Computed values

Within r²SCAN+rVV10, an inhibitor layer of butanoic acid (bound by nPrCOOH → C4H7O2* + ½ H2) on pristine TiN(100) (A = 1.78 nm², θ = 0.6 molecules nm⁻²) (remark: its electronic state is in doubt) is found to have a fraction of the surface covered by the molecules' van der Waals spheres of 0.15, a diameter of the widest opening of 12.2 Å and a mean height of the molecules' top atoms above the surface of 5.4 Å.

An inhibitor layer of butylsilane (bound by SiH3(nBu) + H* → SiC4H11* + H2) on OH-terminated amorphous Al2O3 (7.2 OH nm⁻²) (A = 1.11 nm², θ = 0.9 molecules nm⁻²) was studied in r²SCAN+rVV10 (remark: one patch of a glass that a learned potential made; sensitive to the site; the slab has a lower form), where its fraction of the surface covered by the molecules' van der Waals spheres equals 0.33, its diameter of the widest opening equals 7.0 Å and its mean height of the molecules' top atoms above the surface equals 3.0 Å.